First-principles data

Task: estimate the DFT-LDA result for a neutral Sb vacancy (next to 1 Al and 3 Ga) in In2GaAl2Sb5 (Cm) (30-atom cell) (remark: doubtful).
Answer: total spin magnetic moment of the cell 0.000 μ_B and maximum spin magnetic moment on a single atom 0.000 μ_B

Q: What does r2SCAN meta-GGA give for Sc-site Hg in YScAl$_2$O$_6$ (R3) (1 in 4)?
A: The total spin magnetic moment of the cell is 1 μ_B and the maximum spin magnetic moment on a single atom is 0.149 μ_B.

Q: What does r2SCAN+rVV10 give for a neutral Y vacancy (site 2 of 3) in LaY3O6 (P3m1) (30-atom cell)?
A: The total spin magnetic moment of the cell is 3 μ_B and the maximum spin magnetic moment on a single atom is 0.521 μ_B.

Q: What does WC give for I substituting for Te (I<sub>Te</sub>) (site 2 of 4) in ordered CdS<sub>0.2</sub>Te<sub>0.8</sub> (#8) (1 in every 12 substituted) (remark: doubtful)?
A: The total spin magnetic moment of the cell is 0.148 μ_B and the maximum spin magnetic moment on a single atom is 0.015 μ_B.

Task: estimate the DFT (PBE) result for a neutral vacant In site (Va<sub>In</sub>) in In<sub>2</sub>GaAlO<sub>6</sub> (#187) (periodic cell with 30 atoms).
Answer: total spin magnetic moment of the cell 2.998 μ_B and maximum spin magnetic moment on a single atom 0.298 μ_B

Task: estimate the DFT-LDA result for a neutral Br-on-Na antisite in NaBiF2Br2 (P4mm) (under +2% of biaxial strain in the (001) plane, 24-atom cell).
Answer: total spin magnetic moment of the cell 2 μ_B and maximum spin magnetic moment on a single atom 1.029 μ_B

Task: estimate the DFT (PBE) result for a neutral vacant W site (Va<sub>W</sub>) in WO<sub>3</sub> (#129) (periodic cell with 32 atoms) (remark: doubtful).
Answer: total spin magnetic moment of the cell 0.270 μ_B and maximum spin magnetic moment on a single atom 0.078 μ_B

Task: estimate the DFT (PBEsol) result for N substituting for O (next to 3 Al and 1 Mg) in MgZnAl4O8 (F-43m) (3.12% N).
Answer: total spin magnetic moment of the cell 0.998 μ_B